crystal  symmetry  case  theory  V/N [Å³ per atom]
Al2InP3  No. 156  +0.5% biaxial strain parallel to (0001)  r2SCAN meta-GGA  22